{"compound": "hydrogenated amorphous silicon nitride (SiN:H) with 20% H (modelled as Si44N62H26)", "system": "one NH3 molecule, at one cell's bottleneck, in a ring of 7 Si and 7 N atoms, centred 1.45 Å from the nearest atom of the undisturbed glass, closest contact H to H 1.67 Å", "method": "PBE0-D3(BJ) on r²SCAN+rVV10 geometries", "remark": "not checked against measurements; the glass is a bond-switching model; bonds of the glass change; for the intact gas, which may also react with the glass; a lower path may be missing", "overall permeation barrier along the optimal minimum-energy path (MEP) through the glass, referenced to the isolated gas species [eV]": 2.40}
{"compound": "ZrB2", "space_group": "P6/mmm", "system": "W migration by the vacancy mechanism, on Zr's site, paired with a vacancy of Zr, rich limits set by the pure elements or spontaneous vacancies, ignoring other compounds", "method": "RPBE on r²SCAN geometries", "remark": "the same calculation in r2SCAN missed its lab check; may not be converged with the cell's size; diffusion in real samples may be far faster", "Q with thermal equilibrium vacancies (Zr-rich limit) [eV]": 10.94, "Q with thermal equilibrium vacancies (B-rich limit) [eV]": 7.95}
{"compound": "a free-standing (001) film of 6 cation layers cut from polar orthorhombic (Pca21) ZrO2", "system": "polar axis c, 1×2 cell, with 2 × (OH⁻ added on the positive face and H⁺ added on the negative face), doped with 1 Ti for Zr per 53 Å² cell, dopants in the middle layers", "method": "r²SCAN on r²SCAN+rVV10 geometries", "remark": "not checked against measurements; sensitive to the arrangement of H; its sign can depend on which middle layer the dopants took", "doping-induced shift of the vacuum level at the positive polar face relative to that at the negative polar face [eV]": 0.04}
{"compound": "amorphous Nb2O5", "system": "reaction Nb-O + H2O → Nb-OH + H-O of one molecule with one Nb-O bond, mean over 3 typical bonds", "method": "PBE0-D3(BJ) on r²SCAN+rVV10 geometries", "remark": "the same calculation in r2SCAN+rVV10 missed its lab check on reaction energies; a learned potential made the glass; the search is unsure in glasses with a metal; at some sites the attacked bond doesn't fully break", "reaction energy ΔE referenced to the isolated molecule and the bare glass, negative if favorable [eV]": -0.01}
{"compound": "bare W(110) against amorphous Si3N4 having 4.3 NH2 and 4.3 NH sites per nm²", "system": "initial uptake of bis(diethylamino)silane after the inhibitor (dimethylamino)trimethylsilane (100 Pa; a layer with a one-molecule gap in each cell wherever it stays), precursor at 10 Pa", "method": "transition-state theory on r²SCAN+rVV10 (no better than guessing on published processes)", "remark": "this method missed its lab check on sticking probabilities; first steps on ideal surfaces, not a film's selectivity; one patch of a glass that a learned potential made; the slab has a lower form; this approach missed its lab check on selectivity; uptake on W(110) may be too high", "orders of magnitude by which uptake on W(110) is faster than on Si3N4 at 150 °C": 13.0, "orders of magnitude by which uptake on W(110) is faster than on Si3N4 at 250 °C": 11.9, "orders of magnitude by which uptake on W(110) is faster than on Si3N4 at 350 °C": 11.2}
{"compound": "dehydrated amorphous SiO2 surface exposing strained silicon atoms and bearing 1.4 free OH groups per square nanometer", "system": "S atom (bonded to 2 H, and to Si of the surface) of intact adsorbed H2S, coverage 0.69 per nm²", "method": "r²SCAN ΔSCF on r²SCAN+rVV10 geometries", "remark": "its lab check passed, but had no case like this; one small patch, and a learned potential made the glass; the surface is metastable, as it has a lower form", "S 2p3/2 core-level binding energy (CLBE, from the surface's pre-adsorption vacuum level, aligned to one measured peak) [eV]": 171.73}
{"compound": "decomposition of SiClF2* into SiClF* and F* over the Mo/Si-terminated (110) facet of MoSi2 in its tetragonal phase", "method": "harmonic transition-state theory on rev-vdW-DF2", "remark": "this method missed its lab check on barriers", "log10(k1/s⁻¹), forward step, T = 200 °C": 3.7, "log10(k1/s⁻¹), forward step, T = 300 °C": 5.3, "log10(k1/s⁻¹), forward step, T = 400 °C": 6.4, "lg(k_rev/s⁻¹) at 300 °C, site-normalised, unit coverages": 11.4}
{"compound": "Fe_W with adjacent adsorbed H in monolayer 2H-WSe2 without substrate", "method": "HSE06", "remark": "the same atoms are lower as another defect; a hybrid suits the metal reservoir poorly; not checked against measurements", "formation energy when neutral (from bcc Fe, H2 gas and bcc W) [eV]": 3.25}